Simulation summary

Task: estimate the r2SCAN result for Ba incorporated on the Al sublattice (Ba_Al) in CuAu-I Ga0.5Al0.5As (an ordered alloy) (remark: this charge state isn't settled).
Answer: Bader charge of the Ba atom (defect charge +1) 1.29 e

Task: estimate the r2SCAN+rVV10 result for a top Ba atom (originally bonded to 7 F) carrying 2 C2H5 (the surface has 2 F fewer) on BaF2(111) (1.48 nm² cell).
Answer: Bader charge of the Ba atom 1.65 e, total Bader charge of the ligands -1.54 e, outward displacement of the Ba atom -0.01 Å, length of the Ba atom's shortest bond to the surface 2.63 Å and number of the Ba atom's remaining bonds to the surface 5